DFT results

amorphous In-Ga oxide (In:Ga = 1:1), In atom (neighbours O at 2.11, 2.14, 2.29, 2.31 and 2.35 Å; H at 1.80 Å; nearest metal Ga at 3.19 Å; 1.8 Å from the defect) at two interstitial H from a split H2 (charge 0; as one H on metal and a hydroxyl; the metals nearest to either H are In at 1.8 Å, Ga at 2.3 Å, In at 2.7 Å, In at 2.7 Å and In at 2.8 Å)
functional: r2SCAN
remark: such values missed their lab check, which had only other elements; a learned potential made the glass
quadrupole coupling C_Q of ¹¹⁵In: -290 MHz
field-gradient asymmetry η: 0.61

amorphous oxide of Ga and Zn in the atomic ratio 2:1, Zn atom (bonded to 4 O; 3.25 Å from the defect) at an O vacancy holding one H (charge +1; as H on metal; the missing O was bonded to 2 Ga and 2 Zn; nearest metals Ga at 2.2 Å, Zn at 2.4 Å, Ga at 2.4 Å, Zn at 2.6 Å and Ga at 3.5 Å)
functional: r2SCAN
remark: not checked against measurements; a learned potential made the glass; without the cell's charged background, about 0.2 eV higher per unit of positive charge; with the core hole its sign may differ
initial-state Zn 1s binding-energy shift (relative to its element's mean in the defect-free film): -0.12 eV
initial-state Zn 1s binding-energy shift (relative to the same atom without the defect): 0.42 eV

cubic strontium titanate in Pm$\bar{3}$m, No. 221, Ar interstitial defect (Ar$_{i}$)
functional: r2SCAN
remark: the guest may have taken a host atom's site
Bader charge of the Ar atom (defect charge 0): -0.04 e

V_As near the interface of coherently strained Al$_{0.25}$Ga$_{0.75}$As on GaAs(001), 9.2 Å into the GaAs from interface 1, site bonded to 4 Ga
functional: TASK
remark: one site in one model; the same calculation in HSE06 missed its lab check
effective correlation energy U (charge +2): -0.33 eV
effective correlation energy U (charge +1): 1.06 eV
effective correlation energy U (charge 0): -0.10 eV

clean AlSb(110), neutral P atom on Sb's site, 1.61 nm² cell
functional: r2SCAN+rVV10
mean length of the P atom's bonds to the host (in the top atomic layer): 2.35 Å
mean length of the P atom's bonds to the host (in the second atomic layer): 2.42 Å
mean length of the P atom's bonds to the host (in the third atomic layer): 2.45 Å
mean length of the P atom's bonds to the host (in the fourth atomic layer): 2.44 Å
mean length of the P atom's bonds to the host (in the sixth atomic layer): 2.44 Å

clean Mo(110), band of the Mo-F stretch of F bonded to Mo and W (one mode per cell) at the reacting site before the step WF4* → WF3* + F* (earlier: WF6 dissociates at its bond to F, then the fragment gives F to the face), in-plane cell area of 1.1 nm²
functional: r2SCAN+rVV10
remark: such values missed their lab check in r2SCAN+rVV10
harmonic wavenumber: 357 cm-1

HfZrO4 in Pc, Rh on Hf's site, polar orthorhombic phase, Hf and Zr in alternate (001) planes, charge +1, spin 1, about C1 symmetry, nucleus: Zr with 7 O at 2.03 to 2.33 Å, 3.4 Å from the atom with the most spin
functional: HSE06
net spin on the atom (in its Voronoi cell): 0.001 electrons
net s spin on the atom (in its PAW sphere): 0.001 electrons
net p spin on the atom (in its PAW sphere): 0.001 electrons

a single Na adatom on Au(111)
functional: r2SCAN+rVV10
remark: this method missed its lab check on metal adatoms
adsorption energy from the free atom (negative if bound): -2.478 eV

interstitial H defect in the near-interface region of model 2 of the SiO$_2$/Si(001) stack, 7.0 Å inside the Si at interface 2, bonds to 2 Si in the +1 charge state and to 1 Si in the -1 charge state, Fermi level at Si VBM, against molecular H$_2$
functional: r2SCAN
remark: one site in one model; its depth differs with its charge; not checked against measurements
formation energy (charge -1): 2.12 eV

F⁻ attack on the Si–Ge bond of Si(OSiH$_3$)$_2$(GeH$_3$)–GeH$_3$, a cluster model of native-oxide-covered SiGe, in aqueous solution, explicit solvation by 3 further H2O, 1 mol dm⁻³ etchant, by an associative mechanism
functional: ωB97M-V/SMD//B3LYP-D4
remark: this method missed its lab check; ωB97M-V's barriers for Ge and SiGe are far above those from measured etch rates
gas-phase electronic part of the Gibbs energy barrier at 25 °C: -123.8 kJ/mol
continuum solvation part of the Gibbs energy barrier at 25 °C: 83.3 kJ/mol
thermal enthalpy part of the Gibbs energy barrier at 25 °C: -4.8 kJ/mol
entropic (-TΔS) part of the Gibbs energy barrier at 25 °C: 70.8 kJ/mol

hydroxylated monoclinic HfO2(-111), with 2.3 terminal OH and 2.3 bridging OH per nm², band of the Hf-O stretch of OH bonded to Hf (one mode per cell) at the reacting site before the step O-H* + SiCl4 → O-SiCl3* + HCl, 1.3 nm² cell
functional: r2SCAN+rVV10
mean length of the stretching bonds: 2.037 Å
Cartesian force constant between the bond's two atoms (along the bond): 12.6 eV/Å²

cyclo[C(C(CH)(CH$_3$))CHCHC(CH$_3$)(O)CHCH]_ad + O_ad → cyclo[C(C(CH)(CH$_3$))CCHC(CH$_3$)(O)CHCH]_ad + OH_ad on the (10$\bar{1}$1) surface of Ru
functional: optB88-vdW//rev-vdW-DF2
remark: not checked against measurements
reaction energy (each species adsorbed separately): 0.22 eV

gas-phase insertion WH2Cp2 + SiHCl → WH(SiH2Cl)Cp2
functional: PBE0-D3(BJ)//ωB97X-D3(BJ)
remark: the same calculation in ωB97M-V missed its lab check on transition metals' reaction enthalpies
reaction enthalpy at 298 K: -261.1 kJ/mol

α-cristobalite SiO2(101) with 2.4 OSiMe3 and 2.4 OH per nm², O atom (in a molecule with no bond to the surface; bonded to C; accepting an H bond from O) of intact adsorbed butanal, coverage 0.61 per nm²
functional: HSE06 ΔSCF on r2SCAN+rVV10 geometries
remark: not checked against measurements; one of several forms of this termination; at best metastable, as a reacted form is lower; less sure, as electrons probably drifted into a level that the hole pulls down
core-level O 1s binding-energy shift (relative to O bonded to C in gaseous butanal): -0.72 eV

Mg on W sites at the (211) twin boundary in C11b WSi$_2$, W substitutional site, 1.6 Å off the boundary plane, 1 solute/0.85 nm²
functional: r2SCAN
remark: not checked against measurements
segregation energy from a substitutional site in bulk WSi2 (negative if bound): -1.13 eV

HfN in Fm-3m, free-standing 0.45 nm thick (100) film, 2 atomic layers, 300 K, current along [001]
functional: RPBE on rescaled r2SCAN geometries
remark: not checked against measurements
ballistic conductance per width (Fermi level shifted by -0.2 eV): 6.60 G₀/nm
ballistic conductance per width (Fermi level shifted by -0.1 eV): 7.03 G₀/nm
ballistic conductance per width (Fermi level shifted by +0.1 eV): 6.93 G₀/nm
ballistic conductance per width (Fermi level shifted by +0.2 eV): 6.99 G₀/nm

clean (010) face of orthorhombic NiSi (Pnma, shortest axis b), C atom (bonded to H and 2 C) of intact adsorbed Ru(EtCp)2, adsorption density 0.44 nm⁻²
functional: r2SCAN on r2SCAN+rVV10 geometries
remark: the thin slab distorts; the surface is metastable, as it has a lower form; partly dissociated, with a bond stretched by over 18%
Bader charge of C (ground state): -0.10 e
Bader charge of C (with the core hole, counting its charge): -1.24 e
adsorbate's gain of Bader electrons with the core hole (which overstates the charge transfer): 0.61

gas-phase reaction Ta(SiH3)F4 → Ta(SiH3)F3 + F
functional: a collision-limit estimate on ωB97M(2)//PBE0-D3(BJ)
remark: not checked against measurements
log10 of an upper bound on the high-pressure rate constant in s⁻¹ (200 °C): -46.2
log10 of an upper bound on the high-pressure rate constant in s⁻¹ (300 °C): -35.1
log10 of an upper bound on the high-pressure rate constant in s⁻¹ (400 °C): -27.2

N_O near the SiO$_2$/GaN heterointerface on the polar faces, 5.8 Å into amorphous SiO$_2$ from interface 1 (Ga face, (0001), of GaN), site bonded to 2 Si
functional: HSE06
remark: one site in one model
net spin moment (charge state -1): 0.00 μB
length of the N atom's shortest bond, to Si (charge state -1): 1.613 Å
intrinsic atomic orbital (IAO) charge of the N atom (charge state -1): -1.24 e

bare GaN(10$\bar{1}$0) surface, ordered monolayer of the amine C8H19N (R-NH2 → RNH2*, R = octyl), areal density 3.04 nm⁻², 1-molecule supercell
functional: rev-vdW-DF2
remark: this kind of calculation missed its lab check; such tilts were far too large; protons moved, so the layer isn't quite the equation's product
tilt of the tails from the surface normal: 59 degrees

amorphous oxide of Ga and Zn in the atomic ratio 5:1, Ga atom (bonded to 6 O; 3.66 Å from the defect) at an O vacancy with one H 2.8 Å away (charge -1; as H on metal; the missing O was bonded to 3 Ga; the metals nearest to the vacant site are Ga at 1.5 Å, Ga at 1.6 Å, Ga at 2.3 Å, Ga at 2.9 Å and Ga at 3.1 Å)
functional: r2SCAN
remark: not checked against measurements; a learned potential made the glass; metals trap two of the electrons; without the cell's charged background, about 0.2 eV higher per unit of positive charge; with the core hole its sign may differ
initial-state Ga 1s binding-energy shift (relative to its element's mean in the defect-free film): -0.64 eV
initial-state Ga 1s binding-energy shift (relative to the same atom without the defect): -0.05 eV

wurtzite aluminum nitride in P6$_3$mc, No. 186, Au on the Al site (AuAl), charge state -2
functional: HSE06 (partly with r2SCAN force constants) + T-matrix
remark: not checked against measurements; the defect's scattering is probably a little low; a charged defect's resonance can depend on the cell's size; from a small supercell, whose images affect the defect strongly
lowest resonant phonon-scattering frequency (sharp or broad, from the scattering phase shifts): 1.2 THz

aqueous [V(NH$_3$)(OH)(H$_2$O)$_4$]²⁺ ion, S = 1 state in an octahedral environment
functional: B3LYP-D4/C-PCM with no outer waters
bond length from V to ammonia: 2.121 Å
bond length from V to hydroxide: 1.823 Å
shortest bond length from V to water: 2.087 Å
longest bond length from V to water: 2.125 Å

organosilicate glass (SiCOH) with one methyl group to each Si (modelled as Si22C22O33H66), reaction Si-CH3 + H2S → Si-SH + CH4 of one molecule with one Si-CH3 bond, at one 1.84 Å bond picked for a low transition state, with the attacked Si bonded to 3 O and 1 C, and the leaving C to 3 H and 1 Si at angles of 111°, 111° and 112° to the bond
functional: r2SCAN+rVV10
remark: not checked against measurements; the glass is a bond-switching model
energy of the molecule beside the bond before it reacts (relative to the free gas and the empty glass): -0.43 eV

tungsten carbide (WC) in P$\bar{6}$m2, No. 187, Zr diffusion via vacancies, substitutional on the W site, paired with a W vacancy, chemical potentials limited by the elemental phases or spontaneous vacancy formation, competing compounds neglected
functional: optB86b-vdW on r2SCAN geometries
remark: the same calculation in r2SCAN missed its lab check; may not be converged with the cell's size; diffusion in real samples may be far faster
activation energy of diffusion with equilibrium vacancies (W-rich): 9.82 eV
activation energy of diffusion with equilibrium vacancies (C-rich): 9.33 eV

gaseous Hf(NMe2)2(OSiH3), name: bis(dimethylamido)(siloxo)hafnium
functional: ωB97M-V//ωB97X-D3(BJ)
remark: not checked against measurements
adiabatic electron affinity: 0.39 eV

fluorinated rutile SnO2(110), with 9.3 F per nm², reaction Sn* + 4 F* + 4 Htfac(g) → Sn vacancy + Sn(tfac)4(g) + 4 HF(g) (tfac = trifluoroacetylacetonate) at a top Sn atom (originally bonded to 5 O and 1 F), 1.29 nm² cell
functional: HSE06-D3(BJ)//r2SCAN+rVV10
remark: r2SCAN+rVV10 missed its lab check on which materials etch; sensitive to the slab's thickness; the last uptake includes an O atom's return to its site
overall reaction energy per atom removed: 5.88 eV

N2 adsorbed on Rh(111) precovered with 3.0 PF3 per nm², 1.01 nm² cell
functional: r2SCAN+rVV10//rev-vdW-DF2
remark: the same calculation in rev-vdW-DF2 missed its lab check on clean surfaces; the slab's lower magnetic state isn't used
adsorption energy (negative if bound): -0.78 eV
change in adsorption energy from the clean surface (positive if weaker): -0.02 eV

TiN in Fm-3m, cleavage through a sheet of Hf on Ti sites in the (100) plane, 2.79 Hf per nm² or 1 per 4 primitive cells of the plane, neutral cell, cut between atomic planes 2.12 Å apart, with Ti and N outermost on both sides
functional: r2SCAN
traction (at a rigid opening of 0.25 Å): 27.9 GPa
traction (at a rigid opening of 0.38 Å): 30.2 GPa
traction (at a rigid opening of 0.45 Å): 29.9 GPa
traction (at a rigid opening of 0.65 Å): 25.7 GPa
traction (at a rigid opening of 0.9 Å): 18.6 GPa
traction (at a rigid opening of 1.4 Å): 7.44 GPa

the reaction CHN(CH)CH2CH2N* → CHN(CH)CH2CHN* + H* on Co/Si-terminated CoSi2(110)
functional: optB88-vdW//rev-vdW-DF2
remark: the same calculation in rev-vdW-DF2 missed its lab check
activation barrier from the adsorbed reactant: 1.53 eV

short-circuited W(110)/Pca2_1-Hf$_{0.5}$Zr$_{0.5}$O$_2$(001)/W(110) heterostructure, 8 cation planes thick, ordered alloy, bcc W strained to fit the film, abrupt single-domain model, polarization counted from cubic fluorite, with W in place of all the outermost cations and 1 O added for each outermost cation at its top interface, polarized away from the top interface
functional: RPBE on r2SCAN+rVV10 geometries
remark: not checked against measurements; the film became distorted at an interface
out-of-plane electric field in the film (negative if it opposes the polarization): -2.3 MV/cm

elementary step SiHCH$_3$* → CH$_3$* + SiH* over Mo/Si-terminated MoSi$_2$(110) (tetragonal phase)
functional: harmonic transition-state theory on rev-vdW-DF2
remark: this method missed its lab check on barriers
log10 of the forward rate constant in s⁻¹ (200 °C): 1.8
log10 of the forward rate constant in s⁻¹ (300 °C): 3.7
log10 of the forward rate constant in s⁻¹ (400 °C): 5.1
log10 of the backward rate constant in s⁻¹ (300 °C, per site at unit coverages): 9.2